Bi3CoCu in P6_3mc, hexagonal by MACE-MPA-0 (machine-learned potential) => enthalpy of formation 0.16 eV per atom
Sc4Ag2LiAl in R-3m by HSE06 hybrid DFT => enthalpy of formation -0.24 eV per atom
Cu3NO3Se in R3c by vdW-DF-cx (remark: doubtful: it includes the strain energy of another functional's geometry) => enthalpy of formation 0.02 eV per atom
CdPb3Sn2Te6 in C2/m, monoclinic by BEEF-vdW (remark: doubtful: it includes the strain energy of another functional's geometry) => enthalpy of formation -0.34 eV per atom
Mo3Se4 in R-3, rhombohedral by MACE-MPA-0 (machine-learned potential) => enthalpy of formation -0.54 eV per atom
LiO6Zr3 in Cm, monoclinic by DFT-LDA (remark: doubtful: it includes the strain energy of another functional's geometry) => enthalpy of formation -3.47 eV per atom
LaF3 (lanthanum(III) fluoride) in P6_3/mmc, hexagonal by PBEsol+D3(BJ) => enthalpy of formation -4.27 eV per atom [expt.: LaF3 (P-3c1): formation enthalpy = -1732 kJ/mol]
Br2Cl4Cs2Te in I4/mmm, tetragonal by vdW-DF3-opt1 => enthalpy of formation -1.50 eV per atom
CuRuW2 in P4/mmm, tetragonal by SCAN => enthalpy of formation 0.19 eV per atom
B4Lu2Rh5 in Fmmm, orthorhombic by HSE06 hybrid DFT => enthalpy of formation -0.89 eV per atom
InSO3H in P-1 by r2SCAN meta-GGA => enthalpy of formation -1.08 eV per atom
rock salt niobium(IV) carbide in Fm-3m, cubic by RPA@r2SCAN => enthalpy of formation -0.65 eV per atom [expt.: formation enthalpy = -140.6 kJ/mol (face-centred cubic)]
CS2 (carbon bisulfide) in Pa-3, cubic by r2SCAN+rVV10 => enthalpy of formation 1.59 eV per atom
TiNb2Si3Ge3 in C2 by GGA-PBEsol => enthalpy of formation -0.56 eV per atom
Ag2AlInS2SeTe in P1, triclinic by r2SCAN meta-GGA (remark: doubtful: it includes the strain energy of another functional's geometry) => enthalpy of formation -0.61 eV per atom
C2Sc2Ti in C2/m, monoclinic by PET-OMat-S (machine-learned potential) => enthalpy of formation -0.54 eV per atom
Pt5Ru2Al7 in Cmmm by r2SCAN meta-GGA => enthalpy of formation -1.00 eV per atom
Ga3MnSr in Pm-3m, cubic by DFT-LDA (remark: doubtful: it includes the strain energy of another functional's geometry) => enthalpy of formation -0.33 eV per atom
CdS5SeZn5 in P3m1, trigonal by PET-OMAD-S (machine-learned potential) => enthalpy of formation -0.75 eV per atom
AsCaNSr2 in P4/mmm, tetragonal by PET-OMat-S (machine-learned potential) => enthalpy of formation -0.95 eV per atom
C6H2B2F2Se4 in P-1 by r2SCAN+D3(BJ) => enthalpy of formation -0.42 eV per atom
Pb2BiNbO6 in C2/m by DFT-LDA => enthalpy of formation -1.96 eV per atom
CrNaTe2 in P-3m1, trigonal by RPA@r2SCAN (remark: doubtful: it includes the strain energy of another functional's geometry) => enthalpy of formation -0.72 eV per atom
Ag2Au2Ga in C2/c, monoclinic by r2SCAN meta-GGA => enthalpy of formation -0.08 eV per atom
Ge5SnS5Se in Pm by GGA-PBEsol => enthalpy of formation -0.31 eV per atom
Ag5In4 in I4/mmm, tetragonal by PET-OMAD-S (machine-learned potential) => enthalpy of formation 0.00 eV per atom
CdPb6Se7 in I4/mmm, tetragonal by DFT-LDA (remark: doubtful: it includes the strain energy of another functional's geometry) => enthalpy of formation -0.55 eV per atom
Ag2Li2TiS4 in I-42m by DFT-LDA => enthalpy of formation -0.96 eV per atom
HfZr4Zn in P4/mmm by PET-OMat-S (machine-learned potential) => enthalpy of formation -0.07 eV per atom
Cu3K2RbSb2 in R-3m, rhombohedral by DFT-LDA (remark: doubtful: it includes the strain energy of another functional's geometry) => enthalpy of formation -0.17 eV per atom
W3MoSe2Te6 in P3m1 by SevenNet-0 (machine-learned potential) (remark: doubtful: it includes the strain energy of another functional's geometry) => enthalpy of formation -0.31 eV per atom
Lu2ZnGe2 in Immm by MACE-MPA-0 (machine-learned potential) => enthalpy of formation -0.62 eV per atom